Simulation summary

With r2SCAN+rVV10, we obtain for a neutral Mg atom on Ga's site in H-passivated GaN(0001) (three out of four top-layer atoms carry H, 1.05 nm² simulation cell) (remark: the polar slab has an unscreened field) a mean length of the Mg atom's bonds to the host (in the top atomic layer (a threefold site)) of 2.01 Å, a mean length of the Mg atom's bonds to the host (in the third atomic layer) of 2.05 Å and a mean length of the Mg atom's bonds to the host (in the fifth atomic layer) of 2.05 Å.
Calculations on an interstitial fluorine atom in baddeleyite-type hafnium(IV) oxide (total magnetic moment 2 μB for q = +1 and 1 μB for q = 0, metastable configuration at q = +1) with DD-r2SCAN (remark: the same atoms are lower as another defect; such values missed their lab check) yield an effective phonon energy (charge +1, along the +1/0 configuration coordinate) of 25 meV, a relaxation energy (charge 0, from the geometry of charge +1) of 1.34 eV, a Huang Rhys factor (charge 0, from the geometry of charge +1) of 42, an effective phonon energy (charge 0, along the +1/0 configuration coordinate) of 27 meV and an emission width at 0 K (electron capture at charge +1) of 0.53 eV.
With r2SCAN+rVV10 with PBEsol's Born charges and ε∞, we obtain for anatase TiO2 with 4 F for O and 1 Ti vacancy in 16 formula units (lowest arrangement found, stress-free, space group C2, the ideal anatase cell's axes a ≤ b, single domain at 0 K and fixed strain) (remark: this method missed its lab check) a permittivity between fields of ±1 MV/cm (along b) of 55.5, a polarization induced by 1 MV/cm (along b, in the stiffer sense) of 4.70 μC/cm², an energy density stored at 1 MV/cm (along b, in the stiffer sense) of 2.32 J/cm³, a polarization induced by 1 MV/cm (along b, in the softer sense) of 4.94 μC/cm² and an energy density stored at 1 MV/cm (along b, in the softer sense) of 2.47 J/cm³.
Calculations on an In atom (bonded to 5 O at 2.08 to 2.24 Å) (the higher in coupling of 2 such) in amorphous indium zinc oxide with an atomic In:Zn ratio of 5:1 (melt-quench model no. 2, without defects) with DFT (r2SCAN) (remark: such values missed their lab check, which had only other elements; a learned potential made the glass) yield a quadrupole coupling C_Q of ¹¹⁵In of 287 MHz and a field-gradient asymmetry η of 0.52.
With r2SCAN+rVV10, we obtain for cation-deficient rocksalt Al$_{0.75}$Sc$_{0.25}$N with 18.8% Hf and 6.25% compensating vacancies on the cation sublattice (fully relaxed Al$_{24}$Sc$_{12}$Hf$_{9}$N$_{48}$ supercell, one special quasi-random structure) an effective coordination number of Sc of 5.7, a mean bond length of Sc of 2.182 Å, an effective coordination number of Al of 5.6, a mean bond length of Al of 2.068 Å, an effective coordination number of Hf of 5.7 and a mean bond length of Hf of 2.159 Å.
Calculations on the gas-phase dissociative electron attachment e⁻ + RuF2(CO)2 → RuF2(CO)⁻ + CO with B2GP-PLYP-D3(BJ)//ωB97X-D3(BJ) (remark: not checked against measurements; a ground state's spin is unsure) yield a thermochemical threshold energy at 0 K of -1.52 eV.
Calculations on an isolated pair of neutral Si and Hf atoms (lowest electronic state found, relative to the separate atoms) with scalar-relativistic PBE0 (remark: not checked against measurements; lacks spin-orbit coupling, which matters here) yield an interaction energy (1.5 Å apart) of 12.10 eV, an interaction energy (1.6 Å apart) of 7.120 eV, an interaction energy (1.8 Å apart) of 1.164 eV, an interaction energy (2 Å apart) of -1.626 eV and an interaction energy (2.2 Å apart) of -2.610 eV.
With HISS, we obtain for amorphous indium gallium zinc oxide (In:Ga:Zn = 3:1:1 in atomic ratio) with interstitial hydrogen (168-atom supercell, sample 7, E$_{F}$ at the CBM, referenced to ½H$_{2}$) (remark: a learned potential made the glass; the activation energy is too high, to judge by measurements) a lowest formation energy plus long-range migration barrier (charge +1) of 0.15 eV.
Calculations on the NH$_{3}$ adsorption complex on fully NH-terminated TiN(111), the NH sitting in the following N layer positions (molecular adsorption, coverage 1.08 nm⁻²) with r2SCAN+rVV10 (remark: an idealized termination) yield a net Bader charge on the adsorbate of -0.01 e and a work function change on adsorption of 0.09 eV.
With DFT (r2SCAN), we obtain for lithium metatantalate [R3c, no. 161] (LiNbO$_{3}$-type, uniaxial tension along [2$\bar{1}$$\bar{1}$3], other stress components relaxed) (remark: this method missed its lab check) an ideal tensile strength (first peak of the true stress) of 13.7 GPa and a ratio of the ideal strength to the Young's modulus of 0.056.
Calculations on the band of the symmetric Si-C stretch of CH3 bonded to Si (one mode per cell) at the reacting site after the step Ge-H* + SiMe3(NMe2) → Ge-SiMe3* + HNMe2 on H/Ge(100)-(2×1) at 1 ML coverage (one H on each dimerized Ge) (in-plane cell area of 1.3 nm²) with r2SCAN+rVV10 (remark: the product may have lower forms) yield a mean length of the stretching bonds of 1.871 Å and a Cartesian force constant between the bond's two atoms (along the bond) of 14.3 eV/Å².
Calculations on an O atom (bonded to 1 Ga and 2 Zn at 1.84 to 1.97 Å) in amorphous gallium zinc oxide with an atomic Ga:Zn ratio of 1:2 (melt-quench model no. 1, without defects) with DFT (r2SCAN) (remark: such values missed their lab check; a learned potential made the glass) yield a quadrupole coupling C_Q of ¹⁷O of 4.10 MHz and a field-gradient asymmetry η of 0.36.
Calculations on the reaction OSiO* → SiO* + O* on Si-terminated Mo3Si(110) with r2SCAN+rVV10//rev-vdW-DF2 (remark: not checked against measurements) yield a reaction energy (each species adsorbed separately) of 0.58 eV.
Calculations on an interstitial ruthenium atom in zinc-blende gallium monoarsenide [F$\bar{4}$3m, no. 216] (charge +2, atom: Ga with 4 As at 2.40 to 2.50 Å and 1 Ru at 2.61 Å, 2.6 Å from the defect) with PBEsol ΔSCF on r2SCAN geometries (remark: such values missed their lab check, which had only other elements; one k-point can split like atoms by about 0.3 eV) yield a core-level Ga 2p binding-energy shift (relative to the perfect crystal) of 0.54 eV.
With r2SCAN+rVV10//rev-vdW-DF2, we obtain for Al(CH$_{3}$)Br$_{2}$ adsorbate on Al$_{3}$Ta(110), Al-terminated (remark: the same calculation in rev-vdW-DF2 missed its lab check) an adsorption energy (negative if bound) of -2.21 eV and a formation energy (against Al(s), HBr(g), CH4(g) and H2(g)) of -3.76 eV.
With r2SCAN on r2SCAN+rVV10 geometries, we obtain for an N atom (bonded to 2 C, and to Ta of the surface) of intact adsorbed pyridine on bare cubic TaN(100), distorted (coverage 0.65 per nm²) (remark: the thin slab distorts; the surface is metastable, as it has a lower form) a Bader charge of N (ground state) of -1.30 e, a Bader charge of N (with the core hole, counting its charge) of -1.22 e and an adsorbate's gain of Bader electrons with the core hole (which overstates the charge transfer) of 0.62.
With r2SCAN-D4//ωB97X-D3(BJ), we obtain for the gas-phase dissociative electron attachment e⁻ + C2F5CH2OH → CF3CF2CH2⁻ (much stretched) + OH (parent molecule: 2,2,3,3,3-pentafluoro-1-propanol) (remark: not checked against measurements) a thermochemical threshold energy at 0 K of 2.04 eV.
Calculations on tetragonal (P42/nmc) Hf0.5Zr0.5O2 with Zn on 3.12% of the cation sites and compensating vacancies on 1.56% of the O sites (stress-free, one quasi-random Zr16Hf15ZnO63 cell) with hybrid DFT (HSE06) (remark: the same calculation in r2SCAN+rVV10 missed its lab check; the tetragonal cell is distorted, and is tetragonal only on average; functionals disagree widely) yield a mean static permittivity (at fixed strain) of 34.5, a lowest principal static permittivity (at fixed strain) of 20.3, a middle principal static permittivity (at fixed strain) of 38.8 and a highest principal static permittivity (at fixed strain) of 44.3.
With LAK on r2SCAN geometries, we obtain for an In atom (with a share of the trapped electrons; neighbours O at 2.25, 2.26, 2.31, 2.33 and 2.50 Å; nearest metal Zn at 3.04 Å; 2.6 Å from the defect) at interstitial H (charge -1; as a hydroxyl; nearest metals In at 2.6 Å, Zn at 2.6 Å, In at 2.6 Å, Zn at 2.7 Å and In at 2.9 Å) in amorphous indium zinc oxide with an atomic In:Zn ratio of 1:1 (remark: such values missed their lab check, which had only other elements; a learned potential made the glass; it may ionize in a larger cell; metals trap two of the electrons, and in HSE06 such forms are almost never as stable as charge +1) a quadrupole coupling C_Q of ¹¹⁵In of -178 MHz and a field-gradient asymmetry η of 0.73.
With ωB97M-V//ωB97X-D3(BJ), we obtain for the gas-phase ion-pair formation e⁻ + Ni(EtCp)(OH) → Ni(OH)⁺ + EtCp⁻ + e⁻ (remark: not checked against measurements) a thermochemical threshold energy at 0 K of 10.09 eV.
Calculations on a Zn atom (bonded to 4 O at 1.95 to 2.04 Å) in amorphous In-Ga-Zn oxide (In:Ga:Zn = 3:1:2) (defect-free, quenched sample 5) with LAK on r2SCAN geometries (remark: such values missed their lab check; a learned potential made the glass) yield a quadrupole coupling C_Q of ⁶⁷Zn of 13.6 MHz.
With r2SCAN-D4//ωB97X-D3(BJ), we obtain for the gas-phase dissociation BClI → BCl + I (remark: not checked against measurements) a bond dissociation energy at 0 K of 2.33 eV.
Calculations on the reaction SiN* → N* + Si* on Al-terminated RuAl(100) with rev-vdW-DF2 yield a N-Si distance in the transition state (breaking bond) of 3.04 Å, a magnitude of the transition state's imaginary frequency (rigid slab) of 73 cm-1, a net Bader charge on the adsorbate in the transition state of -2.77 e and a zero-point correction to the forward barrier of -0.02 eV.
Calculations on the reaction N-H* + LaCp3 → N-La(C5H5)2* + CpH (LaCp3 = tris(cyclopentadienyl)lanthanum) on a-Si$_{3}$N$_{4}$ with 4.3 NH$_{2}$/nm² and 4.3 NH/nm² (A = 1.16 nm² per cell) with r2SCAN+rVV10 (remark: its edge-sharing tetrahedra may be unusually reactive; one patch of a glass that a learned potential made; the slab has a lower form) yield a length of the new La-N bond in the product of 2.38 Å.
Calculations on GaEt3 adsorbed on bare CoSi2(111), ending in a Si-Co-Si trilayer (molecular adsorption, coverage 0.91 nm⁻²) with r2SCAN+rVV10 (remark: at best metastable, as a reacted form is lower in r2SCAN+rVV10) yield a shortest bond from adsorbate Ga to surface Co of 3.05 Å and a largest change in Ga-C bond length on adsorption of 0.043 Å.
With hybrid DFT (HSE06), we obtain for substitutional Fe on the W site next to Se vacancy in freestanding 2H-WSe$_{2}$ monolayer (remark: such values missed their lab check) a transition level above valence band (-1/-2) of 2.11 eV, a transition level below conduction band (-1/-2) of -0.03 eV and a transition level relative to the vacuum level (-1/-2) of -3.37 eV.
Calculations on CH$_{3}$C(CH$_{2}$)CHC(CH$_{3}$)CH$_{2}$O* → CH$_{3}$C(CH)CHC(CH$_{3}$)CH$_{2}$O* + H* on Ru(0001) with r2SCAN+rVV10//rev-vdW-DF2 (remark: the same calculation in rev-vdW-DF2 missed its lab check) yield an activation barrier from the adsorbed reactant of 0.41 eV.
With DFT (r2SCAN), we obtain for O trapped at a vacancy in Ag [Fm-3m] (O next to 4 Ag) a Bader charge of O of -0.96 e and a Bader volume of O of 12.9 Å³.
With rev-vdW-DF2, we obtain for tricarbonyl(1,3-cyclohexadiene)ruthenium adsorbed on bare Mo(110) (coverage 0.89 per nm², intact) a shortest bond from adsorbate Ru to surface Mo of 2.75 Å.
Calculations on the initial uptake of bis(ethylcyclopentadienyl)ruthenium after the inhibitor hexamethyldisilazane (100 Pa; a full layer wherever it stays) on uncovered Ru(0001) vs. NH$_{2}$/NH-terminated amorphous Si$_{3}$N$_{4}$ (4.3 and 4.3 per nm² respectively) (gas-phase precursor at a pressure of 10 Pa) with transition-state theory on r2SCAN+rVV10 (no better than guessing on published processes) (remark: this method missed its lab check on sticking probabilities; first steps on ideal surfaces, not a film's selectivity; one patch of a glass that a learned potential made; the slab has a lower form; this approach missed its lab check on selectivity; uptake on Ru(0001) is rough; uptake on Si3N4 is rough) yield a log10 of the uptake rate on Ru(0001) over that on Si3N4 (150 °C) of 19.3, a log10 of the uptake rate on Ru(0001) over that on Si3N4 (250 °C) of 15.6 and a log10 of the uptake rate on Ru(0001) over that on Si3N4 (350 °C) of 13.1.
Calculations on the etch step *AuF2 + *F → AuF3(g) (the Au is an adatom, and takes F from the terrace) on Au(111) with 7.7 F per nm² on its terrace (1.16 nm² cell) with transition-state theory on r2SCAN+rVV10 (remark: not checked against measurements; a higher saddle may lie on the way; a lower path may exist; a structure isn't fully relaxed; the products lie above the transition state) yield a log10 of the rate constant of crossing the barrier in s⁻¹ (25 °C) of 0.4, a log10 of the rate constant of crossing the barrier in s⁻¹ (250 °C) of 5.5 and a log10 of the rate constant of crossing the barrier in s⁻¹ (600 °C) of 8.2.
Calculations on the reaction [C2H5S]* + HfCl4 → Cl* + [C2H5S]HfCl3 at a full inhibitor layer of diethyl disulfide (bound by Et2S2 → 2 C2H5S*; 2.7 per nm²) on bare W(110) slab (cell footprint 1.48 nm², gas pressure set to 10 Pa) with transition-state theory on r2SCAN+rVV10 (remark: not checked against measurements; from a constrained structure, not a true saddle; with estimated vibrations) yield a Arrhenius activation energy of the reaction from the adsorbed state (250 °C) of 0.64 eV, a log10 of the prefactor of the reaction from the adsorbed state in s⁻¹ (250 °C) of 11.8, a log10 of the rate constant of the reaction from the adsorbed state in s⁻¹ (250 °C) of 5.6, a log10 of the reverse rate constant in s⁻¹ (250 °C) of 7.7 and a log10 of the reaction probability per collision (250 °C) of -8.3.